Q: What does GGA-PBEsol give for CsGeI₂Br in Pmmm (uniaxially strained by +2% along [100], zero transverse strain)?
A: The hole mass (harmonic mean over directions) is 0.309 m_e, the energy relative to the unstrained cell is 1.388 meV/atom and the uniaxial stress, positive in tension is 0.601 GPa.

Task: estimate the DFT-LDA result for cubic BaZrO3 in Pm-3m (-1.2% uniaxial strain along [111]).
Answer: mean electron mass 0.47 m_e

Q: What does rev-vdW-DF2 give for ordered MoSSe₀.₅Te₀.₅ in P3m1 ((0001) biaxial strain, ε = -1%)?
A: The lattice constant a is 3.261 Å, the lattice constant c is 13.06 Å, the density is 6.386 g/cm³, the mean distance to the nearest neighbour is 2.488 Å, the shortest distance from Se to its first shell of neighbours is 2.536 Å and the longest distance from Se to its first shell of neighbours is 2.536 Å.

Q: What does DFT-LDA give for As₅SbSe₄Te₅ in Cm?
A: The energy of formation is -0.05 eV/atom.

Q: What does TPSS give for AgLi₂P in P6₃/mmc (at 4.5 GPa)?
A: The density of states within about 0.2 eV of the Fermi level is 0.075 states/eV per atom.

Task: estimate the vdW-DF-cx result for ordered In₀.₇₅Ga₀.₂₅Se₀.₇₅S₀.₂₅ in P3m1 (+2.4% biaxial strain in (0001), no Poisson relaxation).
Answer: energy relative to the unstrained cell 8.776 meV/atom and mean in-plane stress, positive in tension 1.963 GPa

Q: What does MACE-MPA-0+D3(BJ) (machine-learned potential) give for ordered Hf₀.₂₅Zr₀.₇₅O₂ in Pmm2?
A: The energy of formation is -3.58 eV/atom.

Task: estimate the PW91 result for Ga₃In₄P₅As₂ in R3m (remark: doubtful: the gap is so narrow that the bands may be inverted).
Answer: hole mass (harmonic mean over directions) 0.061 m_e

Task: estimate the PET-OMAD-S (machine-learned potential) result for ordered ZnS₀.₅Se₀.₅ in R3m.
Answer: energy relative to the P3m1 structure -2.69 meV/atom

Task: estimate the HSE06@PBE result for SnGeSb₂TeSe₄ in Cm (remark: doubtful: the step to a band edge, which was taken from another method's bands, may not hold here).
Answer: calculated smallest direct gap 0.356 eV

Q: What does GGA-PBEsol give for ordered GaP₀.₅Sb₀.₅ in R3m (remark: without LO-TO splitting)?
A: The top optical phonon is 342 cm-1.

Q: What does PET-OMat-S (machine-learned potential) give for SiGe in P-3m1 (+1.6% biaxial strain in the (11-20) plane)?
A: The lowest optical phonon at the zone centre (negative if imaginary) is 85.51 cm⁻¹.

Q: What does LAK give for Bi₂Ca₄O in I4/mmm (+3% [001] uniaxial strain)?
A: The volume is 27.9 Å³/atom.

Q: What does GGA-PBE give for AlBNP in P3m1?
A: The density is 2.953 g/cm³, the mean distance to the nearest neighbour is 1.777 Å, the lattice constant a is 3.175 Å, the lattice constant c is 5.333 Å and the mean distance from the Al site to its 3 nearest neighbours is 1.917 Å.

Task: estimate the r2SCAN meta-GGA result for In2BAs3 in P3m1.
Answer: density of states within about 0.2 eV of the Fermi level 0.048 states/eV per atom

Q: What does MACE-MPA-0 (machine-learned potential) give for In4PSb3 in Pmm2?
A: The shear modulus (Hill average) is 18.01 GPa and the Young's modulus (Hill average) is 47.57 GPa.